r2SCAN+rVV10 predicts that the etch step NF3(g) → F (on 1 C) + NF2 (near the surface, with no covalent bond to it) (NF3 breaking its N-F bond) on clean C(100)-(2×1) diamond with symmetric dimers (cell area 1.01 nm²) (remark: a structure isn't fully relaxed; r2SCAN+rVV10's magnetism here may be an artefact) has a change Δp in the outward component of the cell's electric dipole moment from the starting surface to the final state with products adsorbed of -0.06 e Å.
r2SCAN+rVV10 gives the reaction O-H* + Zr(NMe2)4 → O-Zr(NMe2)3* + HNMe2 (first ligand exchange) on hydroxylated m-HfO2(001) (7.6 bridging OH nm⁻²) (cell area 1.06 nm²) an outward dipole moment change Δμ per cell after the reaction step, relative to the surface before it, excluding any gas-phase product of 0.26 e Å.
r2SCAN+rVV10 predicts that the etch step (*N)(*O)2SiF + HF(g) → (*O)2SiF2 + *NH (HF breaking the Si-N back bond) on amorphous Si2N2O terminated with 1.7 NH2, 3.4 OH and 3.4 NH groups per nm² (Si centre, starting bond lengths Si–F 1.59 Å, Si–O 1.62 Å, Si–O 1.62 Å, Si–N 1.70 Å, 1.70 Å bond cleaved, surface area per cell 1.18 nm²) (remark: its edge-sharing tetrahedra may be unusually reactive; one patch of a glass that a learned potential made; one site of one small amorphous model; the surface is metastable, as it has a lower form) has a change Δp in the outward component of the cell's electric dipole moment from the starting surface to the final state with products adsorbed of 0.09 e Å.
r2SCAN+rVV10 predicts that the reaction Si-H* + TaCl5 → Si-Cl* + TaHCl4 (ligand's swap with surface hydrogen) on 2×1-reconstructed Si(100) surface with each dimer atom capped by a single hydrogen atom (cell area 1.18 nm²) has a surface-normal dipole of the simulation cell at the TS minus that of the surface before reaction (positive outwards) of -0.12 e Å, a transition-state Hirshfeld charge of the reacting silicon atom of 0.10 e, a transition-state Hirshfeld charge of the reacting hydrogen atom of -0.15 e, a transition-state Hirshfeld charge of the reacting tantalum atom of 0.78 e, a transition-state Hirshfeld charge of the reacting chlorine atom of -0.09 e and an outward dipole moment change Δμ per cell after the reaction step, relative to the surface before it, excluding any gas-phase product of -0.13 e Å.
r2SCAN+rVV10 gives the etch step (*Ge)GeBr3 + HCl(g) → *GeH + GeBr3Cl(g) (HCl breaking the last Ge-Ge back bond; once the site has reacted with 2 Br2) on Ge(100)-2×1 with the dangling bond of every dimer atom saturated by one Br (cell area 1.28 nm²) (remark: includes the strain of a crowded layer; may include the relief of strain in an etched pit; other bonds change too) a change in outward dipole moment per cell after the reaction step and removal of any gaseous product, relative to the surface before the step of 0.13 e Å.
r2SCAN+rVV10 predicts that the etch step (*O)2SiF2 + HF(g) + H2O(g) → (*O)SiF3 + *OH + H2O(g) (HF breaking the Si-O back bond, with H2O as the proton's relay; once the site has reacted with 1 HF) on a-SiO2 surface at a coverage of 4.1 F nm⁻² (central Si with r(Si–F) = 1.56, 1.57 Å and r(Si–O) = 1.60, 1.60 Å before reaction, scissile bond 1.60 Å, A_cell = 1.45 nm²) (remark: one patch of a glass that a learned potential made; one site of one small amorphous model; the surface is metastable, as it has a lower form) has a change in outward dipole moment per cell after the reaction step and removal of any gaseous product, relative to the surface before the step of 0.13 e Å.
r2SCAN+rVV10 gives the etch step *In + *AsH2 + HF(g) → *In-F + AsH3(g) (HF turning AsH2 into AsH3, with its F going to In; once the site has reacted with 2 HF) on adsorbate-free In0.5Ga0.5As(110) (cell area 1.46 nm²) (remark: the alloy is an ordered stand-in) a change in outward dipole moment per cell after the reaction step and removal of any gaseous product, relative to the surface before the step of -0.22 e Å.